| Crystal | Symmetry | Case | Functional | Remark | Result |
|---|---|---|---|---|---|
| gas-phase reaction cyclo[CH(SiI3)CHCHCHCH] → cyclo[C(SiI2)CHCHCHCH] + HI | - | - | RPBE//PBE0-D3(BJ) | not checked against measurements | reaction enthalpy at 298 K 199.1 kJ/mol |
| polar Pca2₁ phase of HfO<sub>2</sub> with 6.25 cat.% Sn | - | (111) layer strained biaxially by 0%, random alloy modelled by a single Hf<sub>30</sub>Sn<sub>2</sub>O<sub>64</sub> SQS, no domain walls, long axis as 1 and polarization direction as 3, fluorite taken as the nonpolar reference | PBEsol | not checked against measurements | piezoelectric constant d33,f of a clamped film (along its normal) -2.00 pm/V |
| the reaction SiI3OC(CH3)(CHC(CH3)(O))* → acac* + SiI3* on Si-terminated NiSi2(111) | - | acac: acetylacetonate | harmonic transition-state theory on RPBE//rev-vdW-DF2 | only an estimate, as no saddle converged | log10 of the backward rate constant in s⁻¹ (300 °C, per site at unit coverages) -0.5; log10 of the reaction probability per collision from the gas (300 °C) -13.0 |
| reaction WOCl<sub>4</sub>(AsH<sub>3</sub>)(g) + e⁻ → WOCl<sub>4</sub>⁻(g) + AsH<sub>3</sub>⁺(g) + e⁻ | - | - | ωB97M-V//ωB97X-D3(BJ) | not checked against measurements; far from the other functionals | thermochemical threshold energy at 0 K 6.19 eV |
| gas-phase reaction BiCl2(NHMe) → BiCl2 + NHMe | - | - | r²SCAN-D4//PBE0-D3(BJ) | not checked against measurements | bond dissociation enthalpy at 298 K 194.4 kJ/mol |
| the product complex of the gas-phase silylation InF3 + SiH4 → In(SiH3)F2 + HF | - | singlet | ωB97M-V//ωB97X-D3(BJ) | not checked against measurements | enthalpy at 298 K relative to the separated reactants -80.1 kJ/mol |
| amorphous InGaZnO4 of low density (5.53 g/cm³) | - | O atom (bonded to 2 In and 2 Zn; 2.86 Å from the defect) at interstitial H (charge -1; as H on metal; nearest metals In at 1.9 Å, In at 2.0 Å, Zn at 2.2 Å, Ga at 3.2 Å and Zn at 3.3 Å) | HSE06 on r²SCAN geometries | such values missed their lab check; a learned potential made the glass; usually not the lowest form at this charge | quadrupole coupling C_Q of ¹⁷O 2.19 MHz |
| interstitial Ti inside the layer in free-standing monolayer 2H-WS2 | - | - | HSE06 | the same atoms are lower as another defect; not checked against measurements | formation energy when neutral (from hcp Ti) 4.26 eV |
| aqueous conversion of [In(C2O4)(H2O)4]⁺ (octahedral, singlet, ligand bound by 2 carboxyl O) to [In(C2O4)(H2O)5]⁺ (capped trigonal prismatic, singlet, ligand bound by 2 carboxyl O) | - | balanced by liquid water; ligand, in any protonation state: oxalate | r²SCAN-D4/SMD//B3LYP-D4 with no outer waters | not checked against measurements | standard Gibbs energy change at 25 °C 6.4 kJ/mol |
| bare ruthenium(0001) | - | RuO4 adsorbed on a full inhibitor layer of bis(dimethylamino)dimethylsilane (bound by SiMe2(NMe2)2 → SiC6H17N2* + ½ H2; 1.9 per nm²), 1.57 nm² of surface per supercell | r²SCAN+rVV10 | not checked against measurements; the adsorbed precursor is ionized, so this holds only at about one per cell | molecular adsorption energy (negative if bound) -1.58 eV |
| electron-attachment-induced fragmentation of vapor-phase CrOCl<sub>2</sub> into CrCl<sub>2</sub>⁻ and neutral O | - | - | ωB97M-V//ωB97X-D3(BJ) | not checked against measurements; unsure, as CCSD(T) disagrees | thermochemical threshold energy at 0 K 1.84 eV |
| an isolated pair of neutral Ne and Ag atoms | - | lowest electronic state found, relative to the separate atoms | scalar-relativistic MP2 | not checked against measurements | interaction energy (0.2 Å apart) 8729.6 eV; interaction energy (0.25 Å apart) 5370.5 eV; interaction energy (0.3 Å apart) 3510.7 eV; interaction energy (0.35 Å apart) 2426.4 eV; interaction energy (0.4 Å apart) 1747.3 eV; interaction energy (0.45 Å apart) 1274.3 eV |
| gas-phase dissociation InMe(NH2) → InMe + NH2 | - | - | PBE0-D3(BJ)//ωB97X-D3(BJ) | not checked against measurements | bond dissociation energy at 0 K 1.62 eV |
| SiO<sub>2</sub> on the (110) surface of Si<sub>0.75</sub>Ge<sub>0.25</sub> constrained in plane to the silicon lattice | - | mean line of the regular O atoms inside the amorphous SiO2 in a stack | r²SCAN ΔSCF on HSE06 geometries | one small model of the interface | core-level O 1s binding energy (from the valence band maximum of Si0.75Ge0.25, calibrated to one measured line) 532.63 eV |
| gas-phase reaction Ta(NtBu)(NEtMe)3 → Ta(NtBu)H(NEtMe)2 + MeN=CHMe | - | - | transition-state theory on ωB97M(2)//PBE0-D3(BJ) | not checked against measurements | log10 of the high-pressure rate constant in s⁻¹ (200 °C) -7.4; log10 of the high-pressure rate constant in s⁻¹ (300 °C) -3.8; log10 of the high-pressure rate constant in s⁻¹ (400 °C) -1.2 |
| free-standing brookite TiO<sub>2</sub>(001) slab with 6 cation layers | - | Miller indices referred to a 9.2 × 5.4 × 5.1 Å cell, 5 HF adsorbed per 50 Å² surface cell on each side | r²SCAN+rVV10 | not checked against measurements | mean cation Bader charge in cation layer 1 (counted from the surface, mean of both faces) 2.40 e; mean cation Bader charge in cation layer 2 (counted from the surface, mean of both faces) 2.34 e; mean cation Bader charge in cation layer 3 (counted from the surface, mean of both faces) 2.35 e |
| Al (aluminum) | Fm-3m, no. 225 | relaxed [100] tensile loading at a fixed hydrostatic pressure of 4 GPa, with the pressurized crystal as the stress and strain reference | r2SCAN | - | stiffness of the softest long-wavelength acoustic wave (at 17.5% tensile strain) 11.1 GPa |
| an isolated pair of neutral He and Re atoms | - | lowest electronic state found, spin-unrestricted | scalar-relativistic r²SCAN | - | expectation value of S² (1.4 Å apart) 3.84; expectation value of S² (1.5 Å apart) 8.78; expectation value of S² (1.6 Å apart) 8.78; expectation value of S² (1.8 Å apart) 8.78; expectation value of S² (2 Å apart) 8.79; expectation value of S² (2.2 Å apart) 8.79 |
| monoclinic hafnium oxide | P2<sub>1</sub>/c, no. 14 | Ru<sub>i</sub> defect, total spin moment of 0 μB in the 0 charge state and 1 μB in the -1 charge state, with a metastable structure in the 0 charge state | HISS | a lower electronic state was found; one charge is never the lowest (negative U); such barriers missed their lab check, and real ones can be far lower | classical capture barrier from the configuration-coordinate curves (electron capture at charge 0) 0.02 eV; Marcus capture barrier (electron capture at charge 0) 0.01 eV |
| amorphous Si<sub>3</sub>N<sub>4</sub> with surface densities of 4.3 NH<sub>2</sub> and 4.3 NH per nm² | - | reaction Mo(CO)6 → MoC6O6(NH2)* (in which the surface's Si-N bond parts, with what it took from the surface in brackets) at a full inhibitor layer of acetic acid (bound by AcOH + NH2* → C2H3O2* + NH3; 4.3 per nm²), less one molecule per cell,, 1.16 nm² slab cell, gas phase at 10 Pa | transition-state theory on rev-vdW-DF2//r²SCAN+rVV10 | not checked against measurements; its edge-sharing tetrahedra may be unusually reactive; one patch of a glass that a learned potential made; the slab has a lower form; with estimated vibrations | log10 of the rate constant of the reaction from the adsorbed state in s⁻¹ (250 °C) -2.5 |
| hydrogenated amorphous silicon carbonitride (SiCN:H) with 39% H (modelled as Si36N22C28H54) | - | one Ne atom, at one cell's bottleneck, in a ring of 13 Si, 10 C and 3 N atoms, centred 2 Å from the nearest atom of the undisturbed glass, closest contact Ne to H 2.12 Å | PBE0-D3(BJ) on r²SCAN+rVV10 geometries | not checked against measurements; the glass is a bond-switching model | barrier to permeation (highest point of the easiest path through the glass, relative to the free gas) 0.22 eV; barrier to diffusion (highest point of the easiest path through the glass, relative to the lowest site) 0.29 eV |
| In-Ga-Zn oxide (amorphous, 1:2:1 metal atomic ratio) | - | O atom (of a hydroxyl; neighbours Zn at 2.03 Å (which has 4 O), In at 2.14 Å (6 O), In at 2.44 Å (6 O); H at 0.973 Å; 0.97 Å from the defect) at interstitial H (charge +1; as a hydroxyl; nearest metals Zn at 2.4 Å, In at 2.6 Å, In at 2.6 Å, Ga at 2.9 Å and Ga at 3.0 Å) | HSE06 ΔSCF on r²SCAN geometries | a learned potential made the glass; without the cell's charged background, about 0.2 eV higher per unit of positive charge | core-level O 1s binding-energy shift (relative to its element's mean in the defect-free film) 1.00 eV |
| In-Ga-Zn oxide (amorphous, 10:1:1 metal atomic ratio) | - | In atom (neighbours O at 2.06, 2.12, 2.17, 2.20, 2.35 and 2.43 Å; nearest metal In at 3.25 Å; 5.93 Å from the defect) at an O vacancy holding one H (charge 0; as H on metal; the missing O was bonded to 4 In; nearest metals In at 1.9 Å, In at 2.3 Å, Zn at 2.6 Å, In at 2.8 Å and In at 2.9 Å) | HSE06 on r²SCAN geometries | a learned potential made the glass; it may ionize in a larger cell; this form is never the stable one in HSE06 | net s spin on the atom (in its PAW sphere) 0.004 electrons; net p spin on the atom (in its PAW sphere) 0.002 electrons; net d spin on the atom (in its PAW sphere) 0.001 electrons |
| CH3 adsorbed on Rh(111) precovered with 1.3 acac per nm² | - | 1.57 nm² cell, acac: acetylacetonate | rev-vdW-DF2 | - | net Bader charge on the adsorbate -0.19 e; work function change on adsorption -0.14 eV; highest harmonic wavenumber of the adsorbate 2773 cm-1 |